DFT results

Q: What does hybrid DFT (HSE06) give for LiHf2Ti [#123]?
A: The formation energy is 0.18 eV/atom.

Q: What does DFT (r2SCAN) give for NbWSe4 [Cm] (remark: doubtful: it includes the strain energy of another functional's geometry)?
A: The formation energy is -0.68 eV/atom.

Task: estimate the hybrid DFT (HSE06) result for TiVZn4 [#216] (remark: not the ground state).
Answer: formation energy -0.19 eV/atom

Q: What does DFT (r2SCAN) give for Na2YAgI6 [R3]?
A: The formation energy is -1.44 eV/atom.

Task: estimate the r2SCAN+rVV10 result for Zn3Ga2O6 [#160].
Answer: formation energy -1.85 eV/atom

Task: estimate the r2SCAN+rVV10 result for Hf2VSSe5 [#156].
Answer: formation energy -1.33 eV/atom

Task: estimate the PET-OMAD-S+D3(BJ) (machine-learned potential) result for LiCdP [#166].
Answer: formation energy -0.42 eV/atom

Task: estimate the PET-OMAD-S (machine-learned potential) result for LaYSc2Au4Si4 [#12].
Answer: formation energy -0.85 eV/atom

Q: What does DFT (r2SCAN) give for ordered Mg0.5Cd0.5O [#59]?
A: The formation energy is -2.08 eV/atom.

Q: What does DFT-LDA give for GeSe2 (germanium diselenide) [#152] (remark: doubtful: it includes the strain energy of another functional's geometry)?
A: The formation energy is -0.11 eV/atom.
Measurements on GeSe2 (phase not stated) find a formation enthalpy of -93.2 kJ/mol (single crystal, 298.15 K, mean of two discrepant calorimetric methods, uncertainty 12 kJ/mol, fluorine combustion).

Task: estimate the DFT (PBEsol) result for Sc2RuAgC [#123].
Answer: formation energy -0.43 eV/atom

Q: What does r2SCAN+SOC give for MgTa3B8 [P6/mmm]?
A: The formation energy is -0.60 eV/atom.

Q: What does hybrid DFT (HSE06) give for WMoIrPt [Pmmm] (remark: doubtful: it includes the strain energy of another functional's geometry)?
A: The formation energy is -0.31 eV/atom.

Q: What does RPA@r2SCAN give for MgZnSn [#216]?
A: The formation energy is -0.12 eV/atom.

Task: estimate the hybrid DFT (HSE06) result for BiNbO4 (bismuth niobate) [#36].
Answer: formation energy -2.12 eV/atom

Task: estimate the PET-OMat-S (machine-learned potential) result for PdCuIn2 [#123].
Answer: formation energy -0.20 eV/atom

Task: estimate the vdW-DF2 result for Cs2RbInF4 [#10].
Answer: formation energy -2.69 eV/atom

Q: What does SCAN give for ordered Sn0.375Ge0.625 [#25] (remark: doubtful: it includes the strain energy of another functional's geometry)?
A: The formation energy is 0.07 eV/atom.

Task: estimate the DFT (r2SCAN) result for TiAg2Al3 [#6].
Answer: formation energy -0.15 eV/atom

Task: estimate the DFT (r2SCAN) result for CdSiN2 [#119].
Answer: formation energy 0.43 eV/atom

Task: estimate the DFT (r2SCAN) result for CuAuAgIn2 [P3m1].
Answer: formation energy -0.07 eV/atom

Q: What does BLYP give for ZnLaPt [#129] (remark: doubtful: it includes the strain energy of another functional's geometry)?
A: The formation energy is -0.92 eV/atom.

Task: estimate the DFT (PBEsol) result for GaAl3P3As [P3m1].
Answer: formation energy -0.49 eV/atom

Q: What does r2SCAN+SOC give for Ta2WB4 [#71]?
A: The formation energy is -0.56 eV/atom.